Formula	Symmetry	System	Theory	Remark	Result
IrLaP2Ru	No. 129	-	r2SCAN	-	volume 17.0 Å³ per atom
HfMn2(10-10)	No. 194	t_film = 8.4 Å	PBEsol	-	work function 3.80 eV
cubic dititanium carbide	-	boron substituting for carbon (BC), 25% B-doped	r2SCAN	-	density of states within about 0.4 eV of the Fermi level 0.571 states/eV per atom
CaCu4Mg2(100)	No. 139	t_film = 6.6 Å	r2SCAN	doubtful	density of states within about 0.2 eV of the Fermi level 0.479 states/eV per atom
BiIn3Se	No. 11	-	PET-MAD-S 1.6 (machine-learned potential)	-	formation energy -0.24 eV per atom
HfCu2In	Fm-3m	-	BEEF-vdW	doubtful: it includes the strain energy of another functional's geometry	formation energy -0.13 eV per atom
Ag8Al(100)	No. 139	t_film = 12.8 Å	HISS	doubtful: it includes the strain energy of another functional's geometry	surface energy 0.97 J/m²
BaGaPd2	No. 194	-	PBEsol	without LO-TO splitting	highest zone-center phonon 200 cm⁻¹
As2In4NP	No. 25	-	PBEsol	-	volume 23.7 Å³ per atom
Au2Ge2ScY(11-20)	No. 156	t_film = 8.7 Å	HSE06	-	calculated band gap 0.22 eV
Ga7P6As	R3m	neutral P-on-Ga antisite (site 2 of 7), 42-atom cell, from the pure elements	BEEF-vdW	doubtful: it includes the strain energy of another functional's geometry	formation energy 2.93 eV
Ca2O4Pt	No. 65	neutral missing oxygen atom (VO) (4-fold site), 28 atoms/cell	HISS	doubtful	calculated widest gap near the Fermi level 2.151 eV